Simulation summary

We ran r2SCAN on La2Ag3Cu3Al4 (space group Amm2) and found that its longest distance from Ag to its first shell of neighbours is 3.261 Å.